Simulation summary

DFT (r2SCAN) predicts that P at the Σ3 (111)[1-10] symmetric tilt grain boundary in fcc Ir (one solute atom per 0.77 nm²) (remark: not checked against measurements) has a surface binding energy of the solute relative to a substitutional site in bulk Ir, negative for binding, for the site inherited from the cleaved boundary of -1.81 eV. HSE06 on r2SCAN geometries gives H-doped ZnO (P63mc, 2.78% of O sites substituted, 1.2×10²¹ cm⁻³) (periodic array of neutral dopants, at the undoped r2SCAN lattice, site symmetry 3m, no spin-orbit coupling) (remark: this method missed its lab check; another form is close in energy, and other methods may prefer it) a Burstein–Moss shift of the undoped host at the same electron concentration in the rigid-band approximation of 1.320 eV, a rigid-band electron optical effective mass of the undoped host at equal carrier density of 0.447 mₑ and a ħω_p (unscreened, undoped host in the RBA, equal electron density) of 1.90 eV. r2SCAN+rVV10 predicts that one triplet O2 molecule in amorphous SiCN:H dielectric whose H atomic fraction is 21% (represented by Si46N32C26H28) (remark: not checked against measurements; the glass is a bond-switching model; the search can miss sites where the gas takes an electron or reacts; for the intact gas, which may also react with the glass; may be too low, as a cell with no path isn't counted; in some cells another electronic state may be lower) has a gas permeation barrier, taken as the maximum insertion energy along the easiest path through the glass with respect to the free gas (median of 3 supercells) of 1.14 eV, an E_top − E_gas for permeation, ZPE included (highest point of the easiest path through the glass above the free-gas level, 3-cell median) of 1.18 eV, a migration barrier from the lowest-energy site to the highest saddle point on the most favorable path through the glass, median across 3 simulation cells of 1.47 eV and a diffusion barrier height ΔE‡ + ΔZPE (highest point of the easiest path through the glass minus the lowest site, median of 3 cells) of 1.50 eV. rev-vdW-DF2 predicts that C absorbed interstitially just beneath the CoAl(110) surface with Al/Co termination (1.5 C atoms/nm², most stable site 2.15 to 4.3 Å deep) (remark: this method missed its lab check on pure metals; a whole plane shifted sideways, so it may depend on the slab's size) has a carbon absorption energy from CH4 gas with release of 2 H2 to the gas phase (positive = endothermic) of 3.80 eV and an energy relative to adsorbed C of 2.21 eV. PBEsol ΔSCF on HSE06 geometries gives an O atom (bonded to 2 Si at 1.64 to 1.66 Å and 1 La at 2.78 Å; 0.5 Å into the amorphous SiO2 from the interface) in a stack of amorphous SiO2 with an amorphous La2O3 overlayer (remark: atoms' shifts narrowly missed their lab check; one small model of the interface; includes this model's interface dipole) an O 1s chemical shift from the average binding energy in the bulk-like region of the amorphous La2O3 of 3.39 eV, an initial-state contribution to the O 1s core-level shift relative to the mean line inside the amorphous La2O3 of 1.75 eV and a ΔBE(O 1s) from final-state screening (vs. a-La2O3 interior average) of 1.64 eV. DFT (r2SCAN) predicts that Ag at the coincidence interface of Cu(111) with Ta-terminated rock-salt TaN(111) (one solute atom per 0.72 nm², matched at 13:9 surface cells, rotated by 13.9°, TaN strained by -2.3% and -2.3%) (remark: not checked against measurements; an idealized interface, with no sites tried inside the TaN; the partner has distorted; the conductor would break within itself first) has a free-surface segregation energy of a solute from a substitutional site in bulk Cu to the Cu fracture surface (negative if bound) of -0.59 eV. LAK on r2SCAN geometries gives an O atom (bonded to 2 Ga and 1 Zn; 3.71 Å from the defect) at interstitial H (charge +1; as a hydroxyl; nearest metals Zn at 2.4 Å, In at 2.4 Å, Zn at 2.6 Å, Ga at 2.7 Å and Zn at 2.9 Å) in a-In–Ga–Zn–O with cation ratio In:Ga:Zn = 2:2:1 (remark: such values missed their lab check; a learned potential made the glass) a C_Q (e²qQ/h) of ¹⁷O of 5.35 MHz. HSE06 (relaxed in HSE06) + transition-state theory with r2SCAN prefactors predicts that V_O in amorphous In-Ga-Zn-O (In:Ga:Zn = 10:1:1 at. ratio) (mean over samples) (remark: a learned potential made the glass; not checked against measurements) has a log₁₀ D_q (cm² s⁻¹), q = +2, at 100 °C of -19.1, a log₁₀ D_q (cm² s⁻¹), q = +2, at 200 °C of -15.4, a log₁₀ D_q (cm² s⁻¹), q = +2, at 300 °C of -13.1 and a log₁₀ D_q (cm² s⁻¹), q = +2, at 400 °C of -11.4. PBE0-D3(BJ) predicts that the gas-phase reaction Ti(OMe)4 + H2S → Ti(OMe)3(SH) + MeOH (remark: not checked against measurements) has a ΔrH(298 K) of 25.3 kJ mol⁻¹ and a reaction entropy at 298 K and 1 bar of 17 J/(mol K). a collision-limit estimate on r2SCAN-D4//PBE0-D3(BJ) gives the gas-phase reaction TaF5(NCMe) → TaF5 + MeCN (NCMe: acetonitrile) (remark: not checked against measurements) a log₁₀ of the upper-bound high-pressure-limit rate coefficient in s⁻¹ at 200 °C of 7.8, a log₁₀ of the upper-bound high-pressure-limit rate coefficient in s⁻¹ at 300 °C of 9.5 and a log₁₀ of the upper-bound high-pressure-limit rate coefficient in s⁻¹ at 400 °C of 10.7. RPBE//r2SCAN+rVV10 predicts that the reaction SiCl2(g) + CH3* → CH2(SiHCl2)* (insertion in a surface bond) at a surface Si atom on 4H-polytype SiC(0001) otherwise covered by H (a neighbouring Si bears H, 0.98 nm² cell) (remark: not checked against measurements) has a precursor-state adsorption energy before reaction (negative = bound) of 0.16 eV and a reaction energy ΔE, separated reactants → product of -0.77 eV. r2SCAN+rVV10 gives a supported Ru_6 cluster on bare TiN(100) (lowest flat-lying form) a d_min(Ru-Ru) in the cluster of 2.41 Å, a minimum distance to surface N atoms of 1.98 Å, a net atomic charge summed over the cluster, Bader method of -0.82 e, a net Hirshfeld spin moment of the cluster of 0.0 Bohr magnetons and an E_adh (vs. isolated cluster at its as-adsorbed geometry, positive if bound) of 13.01 eV. ωB97M-V//ωB97X-D3(BJ) predicts that gaseous CH3NHC(CH2)CHC(O)CH3 (remark: not checked against measurements) has an IP_ad (cation rearranges during geometry optimization) of 6.85 eV. r2SCAN with HSE06 band edges gives interstitial Ni in alpha-Al2O3 (R-3c) (remark: a lower state may be missing; such peaks were too low in GaN) a PL band maximum ħω_max for radiative capture of a VBM hole in charge state +1 of 3.20 eV. DFT (r2SCAN) gives Hf,C-codoped wurtzite Al0.75Sc0.25N with 2.08% of the cation sites occupied by Hf and 2.08% of the anion sites by C (stress-free, one quasi-random Al35Sc12HfCN47 cell) (remark: not checked against measurements) a unit-cell dimension a of 3.240 Å and a cell length c of 5.005 Å. PBE0-D3(BJ)//ωB97X-D3(BJ) gives the protonolysis reaction IrF6 + CH3CH(CH3)OH → Ir(CH3CH(CH3)O)F5 + HF in the gas phase (remark: the same calculation in ωB97M-V missed its lab check on activation energies; strong spin-orbit coupling is left out) an enthalpic barrier on the quartet potential energy surface at 298 K with respect to infinitely separated reactants of 100.6 kJ mol⁻¹. RPA+rSE@PBEsol//r2SCAN+rVV10 predicts that HCl on β-Si3N4(0001) (6.0 Cl/nm², 6.0 NH/nm²) (coverage 0.67 per nm², intact) (remark: not checked against measurements) has an adsorption energy, negative when adsorption is favourable of -0.15 eV. transition-state theory on r2SCAN+rVV10 (no better than guessing on published processes) predicts that the initial uptake of RuO4 with no inhibitor on bare Ru(0001) versus dried amorphous SiO2, with strained, exposed Si and 1.4 free OH per nm² (precursor at 10 Pa) (remark: this method missed its lab check on sticking probabilities; first steps on ideal surfaces, not a film's selectivity; one patch of a glass that a learned potential made; the limits are for a further step that takes 1 s or no time; the slab has a lower form; this approach missed its lab check on selectivity; uptake on Ru(0001) may be too high; uptake on dried SiO2 may be too high) has a lower limit of log10 of the uptake rate on Ru(0001) over that on dried SiO2 (150 °C) of 0.0, a lower limit of log10 of the uptake rate on Ru(0001) over that on dried SiO2 (250 °C) of 0.0, a lower limit of log10 of the uptake rate on Ru(0001) over that on dried SiO2 (350 °C) of 0.0, a upper limit of log10 of the uptake rate on Ru(0001) over that on dried SiO2 (150 °C) of 6.1, a upper limit of log10 of the uptake rate on Ru(0001) over that on dried SiO2 (250 °C) of 8.2 and a upper limit of log10 of the uptake rate on Ru(0001) over that on dried SiO2 (350 °C) of 9.6. r2SCAN+rVV10 predicts that Sr in place of Zr at the 180° domain wall on (010) in polar orthorhombic (Pca21) ZrO2 (with the tetragonal pattern reversed and the polar layers in register, which is locally Pbca, charge -2, defect at (0, 0, 0) of the non-polar parent's cell, one defect per 54 Å² of wall, wall moving with oxygen crossing the cation plane) (remark: not checked against measurements; uncorrected for its images' field, which can attract the wall) has an activation energy for the domain wall to step through the defect (easier direction) of 0.647 eV, a ΔE‡ of the domain-wall step through the defect, harder direction of 0.730 eV, a ΔE_barrier for the DW to pass the defect, overall, easier direction of 0.763 eV and an overall DW propagation barrier across the defect site (harder direction) of 0.856 eV. DFT (r2SCAN) gives a vacancy on an O site in a stack of m-HfO2(010) with Pt(111) electrodes on both sides (4.5 Å from the electrode's outer plane at interface 2, in the monoclinic HfO2, at a site bonded to 3 Hf, 9.4×10¹³ per cm²) (remark: one site in one model; includes a wider rearrangement of the stack; not checked against measurements) an E_f at the electrode's E_F (O2 molecule reference) of 4.61 eV, a reaction energy for O scavenging from this site by the electrode, interstitial incorporation in its interior (negative = exothermic) of 5.70 eV and a segregation energy of this site's O to the nearer interface (negative = segregation favored) of 1.88 eV. HSE06 ΔSCF on r2SCAN+rVV10 geometries predicts that a Si atom (in Cl3Si; bonded to 3 Cl, and to 2 O of the surface) of the adsorbed product of the step O-H* + SiCl4 → O-SiCl3* + HCl on hydroxyl-covered monoclinic HfO2(-111) with OH densities of 2.3 nm⁻² (terminal) and 2.3 nm⁻² (bridging) (coverage 0.76 per nm²) (remark: its lab check passed, but had no case like this; the product may have lower forms) has an E_B(Si 2p3/2) (adsorbate-free surface E_vac = 0, calibrated to one experimental line) of 107.79 eV. r2SCAN+rVV10 predicts that the reaction HCl(g) → HCl(surface, split or whole) on hydroxylated rutile SnO2(110), with 4.7 terminal OH and 4.7 bridging OH per nm², after adsorbing 6.2 HCl per nm² (1.29 nm² cell) (remark: not checked against measurements; sensitive to the slab's thickness) has a mean reaction energy between zero coverage and this coverage of -0.96 eV and a mean energy of reaction for raising the coverage from 4.7 per nm² to this value of -0.60 eV. LAK on r2SCAN geometries gives an O atom (neighbours Ga at 1.92 Å (which has 4 O), Ga at 1.97 Å (4 O), In at 2.18 Å (5 O); 2.51 Å from the defect) at an O vacancy (charge +2; the missing O was bonded to 1 In and 2 Ga; nearest metals Ga at 2.3 Å, In at 2.3 Å, Ga at 2.8 Å, Ga at 3.2 Å and Ga at 3.2 Å) in a-In–Ga–Zn–O with cation ratio In:Ga:Zn = 1:3:2 (remark: such values missed their lab check; a learned potential made the glass) a C_Q (e²qQ/h) of ¹⁷O of 5.93 MHz and a η_Q of 0.58. RPBE ΔSCF on r2SCAN+rVV10 geometries predicts that an N atom (bonded to H and 2 C) of intact adsorbed imidazole on Mo(110), with half a layer of O in threefold hollows (2×1) (coverage 0.89 per nm²) (remark: its lab check passed, but had no case like this; at best metastable, as a reacted form is lower) has a N 1s core-electron binding energy (CEBE) from E_F on a scale anchored to one measured line of 401.19 eV. PBE0-D3(BJ)//ωB97X-D3(BJ) gives the gas-phase dissociative ionization e⁻ + Ru(allyl)Cl(CO)2 → Ru(allyl)Cl(CO) + CO⁺ + 2 e⁻ (remark: not checked against measurements) a thermochemical threshold at 0 K of 15.21 eV. PBE0-D3(BJ)/SMD//B3LYP-D4 predicts that the aqueous reaction H2O2 + Si(OH)(SiH3)2(SnH3) → H2O + Si(OH)(SiH3)(SnH3)(OSiH3) (undissociated molecules at 1 mol/L in pure water, no explicit solvent) (remark: checked against only a few measurements) has a reaction Gibbs energy Δ_rG at 25 °C of -486.8 kJ mol⁻¹. DFT (r2SCAN) gives the Σ13 (510)[001] symmetric tilt grain boundary in CsCl-type RuAl a largest interstitial void radius, measured to the nearest nucleus of 2.21 Å. DFT (r2SCAN) predicts that an O atom (bonded to 1 In and 3 Ga; 3.27 Å from the defect) at an O vacancy (charge +2; the missing O was bonded to 1 In and 2 Ga; nearest metals In at 1.8 Å, Ga at 1.9 Å, Ga at 2.2 Å, Ga at 3.5 Å and Zn at 3.7 Å) in amorphous In-Ga-Zn oxide (In:Ga:Zn = 1:2:1) (remark: not checked against measurements; a learned potential made the glass; includes a lasting rearrangement of the glass; without the cell's charged background, about 0.2 eV higher per unit of positive charge; with the core hole its sign may differ) has an initial-state ΔBE(O 1s) vs. the O mean in the defect-free film of 0.06 eV and an initial-state O 1s core-level binding energy shift relative to the same atom in the defect-free structure of 0.11 eV. B2GP-PLYP-D3(BJ)//ωB97X-D3(BJ) gives gaseous CuHCl (name: chlorohydridocopper) (remark: not checked against measurements; the double hybrid and the other functionals disagree) a VEA of 4.06 eV, an adiabatic electron affinity E_ea of 4.05 eV and an anion vertical detachment energy of 4.12 eV. LAK on r2SCAN geometries predicts that F-43m GaAs with [C_As] = 1.4×10²¹ cm⁻³ (6.25% of As sites) (periodic array of neutral dopants, at the undoped r2SCAN lattice, no spin-orbit coupling) (remark: the same calculation in HSE06 missed its lab check) has a blue shift of the absorption edge of 0.323 eV, an optical (conductivity) effective mass of holes of 0.472 mₑ and an unscreened plasma frequency of 2.00 eV. DFT (r2SCAN) predicts that an extra Ga atom in amorphous silicon oxycarbide with 9% C and no H (charge +1, mean over cells) (remark: the glass is a bond-switching model) has a Bader charge on the gallium (Ga) atom at the migration transition state of 0.88 e, a total magnetic moment at the transition state of migration of 0 Bohr magnetons, a nearest-neighbor distance of Ga at the transition state of migration of 2.45 Å and a strain energy of the glass at the transition state of migration of 0.30 eV. scalar-relativistic CCSD(T) gives an isolated pair of neutral Al and Zr atoms (lowest electronic state found, relative to the separate atoms) (remark: not checked against measurements) a potential energy of interaction with the atoms 0.25 Å apart of 6000.0 eV, a potential energy of interaction with the atoms 0.3 Å apart of 3907.1 eV, a potential energy of interaction with the atoms 0.35 Å apart of 2682.5 eV, a potential energy of interaction with the atoms 0.4 Å apart of 1927.7 eV, a potential energy of interaction with the atoms 0.45 Å apart of 1425.0 eV and a potential energy of interaction with the atoms 0.5 Å apart of 1053.8 eV.